crystal  case  functional  remark  electron barrier (interface that the polarization points away from) [eV]  electron barrier (interface that the polarization points toward) [eV]  hole barrier (interface that the polarization points away from) [eV]  hole barrier (interface that the polarization points toward) [eV]
FE ZrO2(111) (Pca2_1) between (111)-oriented tungsten plates with no voltage across them  single-domain ferroelectric 6 cation planes thick, misfit taken up by straining bcc W, abrupt interfaces, taking P = 0 for cubic fluorite  r2SCAN+rVV10  the same calculation in HSE06 missed its lab check; the electrode is strained by up to 7.2%  0.85  1.02  3.58  3.41